formula	space group	system	method	result
Zn4SeTe3	R3m	+1.5% uniaxial strain along [0001]	DFT-PBE	a-axis length 4.284 Å; unit-cell parameter c 42.66 Å; crystal density 5.313 g/cc; average distance from each atom to its closest neighbor 2.608 Å; shortest bond length from Zn to its first coordination sphere 2.505 Å; longest Zn bond length in the first coordination shell 2.699 Å
PSe2F	Amm2	-	DFT-PBEsol	crystal density 3.144 g/cc; average distance from each atom to its closest neighbor 1.979 Å; a-axis length 3.780 Å; unit-cell edge length b 10.31 Å; unit-cell parameter c 11.27 Å; average distance from the P site to its first coordination shell 2.374 Å
Sc2InN3	Immm	-	DFT-r2SCAN	wavenumber of the lowest-lying optical phonon at the Brillouin zone centre (negative if imaginary) 141.1 1/cm; average high-frequency dielectric constant 8.393; directionally averaged long-wavelength refractive index 2.897
HZO	Cmmm, no. 65	-	MACE-MPA-0+D3(BJ) (machine-learned potential)	formation enthalpy -3.64 eV per atom